DFT results

the reaction CF3C(O)2CHC(CF3)O* → hfac* + O* on Rh(100), hfac: hexafluoroacetylacetonate
functional: harmonic transition-state theory on RPBE//rev-vdW-DF2
remark: the barrier may be too low, as DFT didn't follow the whole path
log10 of the forward rate constant in s⁻¹ at 200 °C: 9.3
log10 of the forward rate constant in s⁻¹ at 300 °C: 10.0
log10 of the forward rate constant in s⁻¹ at 400 °C: 10.5
log10(k_rev/s⁻¹) at 300 °C, per site at unit coverages: 2.6

the reaction AlH(CH3)2Cl* + Cu* → AlH(CH3)Cl* + Cu(CH3)* on Al/Cu-terminated η2-CuAl(001) (axes b < c < a)
functional: r²SCAN+rVV10//rev-vdW-DF2
remark: the same calculation in rev-vdW-DF2 missed its lab check; the saddle is only one stage's, and another may be higher; DFT didn't follow the whole path
energy barrier measured from the isolated adsorbed reactants: 0.61 eV

amorphous HfO2 and amorphous SiO2 between TiN(001) electrodes with 1.7 more O per nm², Si atom (bonded to 3 O at 1.61 to 1.66 Å and 1 Si at 2.41 Å; 1.4 Å from the defect's centre; 5.3 Å into the amorphous SiO2 from the electrode's outer plane) at an O vacancy (4.1 Å into the amorphous SiO2 from the electrode's outer plane) in a stack
functional: r²SCAN ΔSCF
remark: atoms' shifts narrowly missed their lab check; one small model of the interface; the stack has a lower, rebuilt form; the frozen core made Si's shifts 12% too large in test molecules
Si 2p chemical shift relative to the same atom in the absence of the defect: -1.03 eV

α-cristobalite SiO2(101) with a single-silanol density of 4.9 nm⁻², reaction O-Ge(OEt)3* + Te(SiMe3)2 → O-Ge(OEt)2(Te(SiMe3))* + SiMe3(OEt) (ligand swap with a co-reactant; following O-H* + Ge(OEt)4 → O-Ge(OEt)3* + EtOH; the grafted Ge is bonded to one O of the surface), simulation box cross-sectional area: 1.63 nm2
functional: RPBE//r²SCAN+rVV10
remark: not checked against measurements
E_ads before reaction (negative = bound): 0.54 eV
ΔE_rxn (separated reactants → separated products): -0.71 eV
final-state energy with the by-product desorbed, referenced to the isolated reactants (best site found): -0.76 eV
energy of the adsorbed products relative to the separated reactants, prior to desorption: -0.16 eV
energy cost of releasing the product molecule from the surface into the gas phase: -0.55 eV

gas-phase reaction Al(C2H5)(OH)2 + H2O → Al(OH)3 + C2H6
functional: ωB97X-D3(BJ)
internuclear separation of the reacting Al–C bond in the first reactant: 1.94 Å
Mayer bond order of the first reactant's reacting aluminum–carbon bond: 1.05
q_Hirshfeld(Al) in the first reactant: 0.65 e
length of the reacting H–O bond in the second reactant: 0.96 Å
Mayer bond order (MBO) of the reactive H–O bond in the second reactant: 1.00

bare Co(0001) substrate, ordered monolayer of the carboxylic acid C11H5F17O2 (R-COOH → RCOO* + ½ H2, R = 1H,1H,2H,2H-perfluorodecyl), 2.72 × 10¹⁴ molecules/cm², 1 per cell
functional: r²SCAN+rVV10 on rev-vdW-DF2 geometries
remark: not checked against measurements; uncertain by about 0.2 μB
change in slab spin moment due to the molecular overlayer (ferromagnetic state): 0.7 μB per molecule

amorphous In-Ga-O with In:Ga = 1:5, Ga atom (bonded to 4 O; 2.56 Å from the defect) at interstitial H (charge +1; as a hydroxyl; nearest metals Ga at 2.3 Å, Ga at 2.5 Å, In at 2.5 Å, Ga at 2.6 Å and Ga at 3.0 Å)
functional: LAK on r²SCAN geometries
remark: such values missed their lab check; a learned potential made the glass
⁷¹Ga quadrupolar coupling constant C_Q: -18.4 MHz

shorted capacitor of monoclinic (P21/c) ZrO2 (001) between RuAl(110) electrodes, 8 cation planes thick, clamped to the polar phase's lattice, twofold axis a along the polar phase's long axis, CsCl-type RuAl strained to fit the film, abrupt single-domain model, planes counted from an interface, mean of both sides
functional: r²SCAN+rVV10
remark: not checked against measurements
average cation charge from Bader analysis in cation layer 1: 2.45 e
average cation charge from Bader analysis in cation layer 2: 2.67 e
average cation charge from Bader analysis in cation layer 3: 2.67 e
average cation charge from Bader analysis in cation layer 4: 2.67 e

Si adatom on Al(111)
functional: r²SCAN+rVV10
remark: this method missed its lab check on barriers
minimum activation energy for surface diffusion by hopping: 0.056 eV

gas-phase reaction Ta(CH3)3Cl2 + CH3SH → Ta(CH3S)(CH3)2Cl2 + CH4
functional: r²SCAN-D4//ωB97X-D3(BJ)
remark: the same calculation in ωB97M-V missed its lab check on activation energies
enthalpy of activation at 298 K (singlet pathway, from separated reactants): 44.4 kJ mol⁻¹

adsorbed CH3OH → adsorbed CH3O + adsorbed H on Ir(111) bearing 2.5 Me-amd ligands per nm², 1.61 nm² cell, Me-amd: N,N'-dimethylacetamidinate
functional: harmonic transition-state theory on optB88-vdW//rev-vdW-DF2
remark: the same calculation in rev-vdW-DF2 missed its lab check on clean surfaces' barriers; any barrier to entering the layer is left out
log10 of the reactive sticking coefficient at 300 °C, neglecting site blocking by the layer: -2.4

4H-SiC [P63mc], C on Si's site next to Mg on Si's site, 4H polytype, charge 0, spin 1, on the hexagonal site of Si and the quasi-cubic site of Si, about C1 symmetry, nucleus: Si with 4 C at 1.85 to 1.88 Å, 1.85 Å from the atom with the most spin
functional: DD-PBE0 on HSE06 geometries
remark: the ground state is unsure
Voronoi spin population of the atom: 0.017 electrons

otherwise clean InSb(110), reaction C2H5* + H* → C2H6(g) (recombinative desorption) at two top atoms that face each other across a trough (In-C2H5 and Sb-H), 1.80 nm² cell
functional: r²SCAN+rVV10
transition-state Bader charge of the reacting In atom: 0.63 e
transition-state Bader charge of the reacting Sb atom: -0.34 e
transition-state Bader charge of the reacting H atom: -0.01 e
transition-state Bader charge of the reacting C atom: -0.35 e

Si(100)-(2×1), with one OH and one H on each dimer, and every OH on the same side of the row, then modified (OH replaced by Cl: 0.8 per nm²), recoil ejection of SiCl from the surface, kick along the outward normal to the group SiCl as a whole, which has 3 Si-Si bonds to the surface and whose Si lies 2.10 Å below the highest atom, 1.18 nm² cell at 0 K
functional: r2SCAN
remark: Bader's method divides the host's own bonds unreliably
QTAIM charge of the kicked Si atom prior to the kick: 0.63 e
average net atomic charge (Bader) per Si atom bonded to it before the recoil is applied: 0.29 e

boron nitride (BN) [F-43m, no. 216], B vacancy defect, spin state with total moment 2 μB for defect charge -1 and 1 μB for defect charge -2
functional: HISS
remark: such values missed their lab check
Franck–Condon relaxation energy in charge state -1 after a vertical transition from charge state -2: 0.59 eV
HR factor, q = -1, starting at the q = -2 geometry: 5.2
effective vibrational energy ħΩ of the charge -1 state along the -1/-2 configuration coordinate: 101 meV
Franck–Condon relaxation energy in charge state -2 after a vertical transition from charge state -1: 0.63 eV
HR factor, q = -2, starting at the q = -1 geometry: 5.2
effective vibrational energy ħΩ of the charge -2 state along the -1/-2 configuration coordinate: 113 meV

GaAs (111)A (clean, 2x2 reconstruction), neutral B atom on Ga's site, slab model with a 1.66 nm² lateral cell
functional: RPBE//r²SCAN+rVV10
remark: r2SCAN+rVV10 missed its lab check
surface segregation energy from the fifth atomic layer (negative if favorable): -0.01 eV
segregation energy E_seg in the third atomic layer relative to the fifth (negative if favourable): -0.17 eV

otherwise H-covered Ge(001)-2×1, reaction Ge2H6(g) → GeH3* + GeH3* (dissociative adsorption; GeH3 goes to the Ge atom and GeH3 to the Sn atom) at neighbouring atoms of two dimers in one row (bare Ge and bare Sn), 2.56 nm² cell
functional: rev-vdW-DF2//r²SCAN+rVV10
remark: not checked against measurements
reactant adsorption energy (negative if bound): -0.46 eV
reaction energy relative to the separated reactants: -1.65 eV

a regular Si-O bond near the interface of amorphous Y2O3 on amorphous SiO2, 0.7 Å into the amorphous SiO2 from interface 1, total charge 0, reaction: Si-O + H2 → Si-H + H-O
functional: r²SCAN+rVV10 + transition-state theory with a kT/h prefactor
remark: one path at one site in one model; may include a change elsewhere in the stack; not checked against measurements
log10 of the forward rate constant (s⁻¹) from the ZPE-corrected barrier at 125 °C: -3.8
log10 of the forward rate constant (s⁻¹) from the ZPE-corrected barrier at 400 °C: 3.3
log10(k_reverse [s⁻¹]) at 125 °C, incl. ZPE: -3.0
log10(k_reverse [s⁻¹]) at 400 °C, incl. ZPE: 3.7

Pr-doped polar orthorhombic ZrO2 (Pca2₁) with Pr on 12.5% of cation sites and charge-compensating vacancies on 3.12% of O sites, σ = 0, Zr28Pr4O62 SQS (one configuration), monodomain, direction 1 = longest axis, direction 3 = +P defined from the fluorite structure
functional: r²SCAN+rVV10
remark: not checked against measurements; the polar phase is strongly distorted
C11: 310 GPa
C22: 387 GPa
C33: 372 GPa
C23: 137 GPa
C13: 100 GPa
C12: 124 GPa

initially clean bixbyite In2O3(111) after adsorption of 6.8 HCl/nm², removal of one surface atom as InCl3(g), periodic surface cell, 1.78 nm² in area
functional: HSE06//r²SCAN+rVV10
remark: not checked against measurements; a rebuilt layer, which a real surface needn't reach; an upper bound
ΔE_removal at the most favorable site found, with any ligands drawn from the surface: 1.39 eV

amorphous Si3N4 with 4.3 NH2 and 4.3 NH per nm², etch step (*N)Si(OH)3 + H2O(g) → *NH + Si(OH)4(g) (H2O breaking the last Si-N back bond, with a neighbouring group of the surface as the proton's relay; once the site has reacted with 2 H2O), at the Si that starts bonded to O at 1.62, O at 1.64, O at 1.64 and N at 1.75 Å, whose 1.75 Å bond breaks, 1.16 nm² cell
functional: transition-state theory on r²SCAN+rVV10
remark: this method missed its lab check on barriers; its edge-sharing tetrahedra may be unusually reactive; one patch of a glass that a learned potential made; one site of one small amorphous model; the surface is metastable, as it has a lower form
log10(r/s⁻¹) for barrier crossing per vacant site from the gas at 1 Torr and 25 °C: -9.3
log10(r/s⁻¹) for barrier crossing per vacant site from the gas at 1 Torr and 250 °C: -3.9
log10(r/s⁻¹) for barrier crossing per vacant site from the gas at 1 Torr and 600 °C: -0.9
log10 k (k in s⁻¹, reaction from the adsorbed state, 25 °C): -7.9
log10 k (k in s⁻¹, reaction from the adsorbed state, 250 °C): 1.2
log10 k (k in s⁻¹, reaction from the adsorbed state, 600 °C): 6.1

bare Ru(0001), band of the bend of CH bonded to two C and Ru (mixed with the C-C stretch of CH bonded to two C and Ru; the 2nd highest in wavenumber of 7 such; 2 modes per cell) at the reacting site after the step RuCp2 → Ru(C5H5)* + C5H5*, 1.0 nm² cell
functional: rev-vdW-DF2
remark: not checked against measurements; the product may have lower forms
integrated IR absorption intensity per cell, polarised along the surface normal: 0.0 km/mol

GaAs (F-43m) with F on 6.25% of the As sites (1.4×10²¹ cm⁻³), periodic neutral dopants on C2v sites, pristine r2SCAN cell, no SOC
functional: r2SCAN
remark: not checked against measurements; the host is distorted throughout the cell; one dopant per cell can't show mixed charge states
host-band free-carrier count per dopant: 0.00

antipolar Pbca-ZrO2 with 12.5% of the host cations replaced by holmium and 3.12% of the oxygen sites left vacant to compensate, no applied stress, one SQS realization with cell contents Zr28Ho4O62
functional: r²SCAN+rVV10
mean Bader net atomic charge on holmium: 2.21 e
mean Bader net atomic charge on zirconium: 2.68 e
mean Bader net atomic charge on oxygen: -1.35 e

borophosphosilicate glass with three B and two P to 14 Si (modelled as Si28B6P4O75), reaction B-O + H2S → B-SH + H-O of one molecule with one B-O bond, at one 1.37 Å bond picked for a low transition state, with the attacked B bonded to 3 O, and the leaving O to 1 B and 1 Si at an angle of 127° to the bond
functional: r²SCAN+rVV10
remark: the glass is a bond-switching model
zero-point shift in the energy of the molecular precursor state at the bond (free gas and empty glass as reference): 0.08 eV
ZPE correction to the TS energy (relative to the gas-phase molecule and the empty glass): -0.01 eV
change in zero-point energy on reaction (from the free molecule and the empty glass): 0.14 eV

rhenium (Re) [P6_3/mmc, no. 194], substitutional Li
functional: optB86b-vdW on r²SCAN geometries
remark: not checked against measurements
solution energy of Li relative to bulk Li: 1.54 eV

amorphous Ga2O3, O atom (bonded to 3 Ga; 2.54 Å from the defect) at an O vacancy (charge +2; the missing O was bonded to 3 Ga; nearest metals Ga at 1.4 Å, Ga at 2.0 Å, Ga at 2.3 Å, Ga at 2.7 Å and Ga at 3.3 Å)
functional: LAK on r²SCAN geometries
remark: such values missed their lab check; a learned potential made the glass; the sign means little, as η is near 1
nuclear quadrupole coupling constant C_Q of ¹⁷O: 4.79 MHz

IGZO (InGaZnO4) [P2/m, no. 10], vacancy-N pair (Vac_{In}–N_{O}), Ga and Zn ordered in rows, charge +1, spin 1/2, on the In site with 6 O at a mean 2.19 Å and the O site with 1 Ga and 3 In at a mean 2.15 Å, about C1 symmetry, nucleus: In with 6 O at 2.11 to 2.46 Å, 2.85 Å from the atom with the most spin
functional: HSE06
CQ(¹¹⁵In): -269 MHz
quadrupolar asymmetry parameter ηQ: 0.88
Voronoi spin population of the atom: 0.005 electrons
s-projected spin magnetization within the atom's PAW sphere: 0.002 electrons
atomic p spin population ρp (PAW sphere): 0.001 electrons
d-projected spin magnetization within the atom's PAW sphere: 0.002 electrons

wurtzite ZnO [P63mc], Cu on Zn's site next to N on O's site, charge +3, spin 1/2, about Cs symmetry, nucleus: O with 4 Zn at 1.91 to 2.10 Å, 4.01 Å from the atom with the most spin
functional: r²SCAN on HSE06 geometries
remark: may be spin-contaminated; in a test radical the isotropic part was over 25% off the all-electron value
¹⁷O isotropic hyperfine coupling constant: 5.17 MHz
electron–nuclear dipolar coupling constant T for ¹⁷O (A∥ = A_iso + 2T): 1.42 MHz

nitrided SiO2/Si(001), Si atom (bonded to 1 N at 1.85 Å and 3 Si at 2.33 to 2.45 Å; bonded to the added N; 2.4 Å into the Si from the interface) at a Si dangling bond (backed by three Si) with N in place of the Si (charge 0; 1.8 Å into the Si from the interface) in a stack
functional: r²SCAN ΔSCF on HSE06 geometries
remark: atoms' shifts narrowly missed their lab check; one small model of the interface; the frozen core made Si's shifts 12% too large in test molecules
Si 2p chemical shift relative to the same atom in the absence of the defect: 0.98 eV

aqueous [Al(C3H2O4)2(H2O)2]⁻ + C3H2O4²⁻ ⇌ [Al(C3H2O4)3]³⁻ + 2 H2O, ligand, in any protonation state: malonate
functional: r²SCAN-D4/SMD//B3LYP-D4 with 12 explicit outer waters
remark: the same calculation in ωB97M-V/SMD missed its lab check; the method's mean absolute error on like measurements is 2.9 log units
log K for binding at 25 °C: -3.6

adsorbed Mo(CH2CHCHCH2) on Mo(110) with preadsorbed O at 8.0 atoms/nm², slab area 1.12 × 10⁻¹⁴ cm² per cell
functional: rev-vdW-DF2
remark: this method missed its lab check on clean surfaces
formation energy w.r.t. Mo(s) + CH4(g) + H2(g): 4.48 eV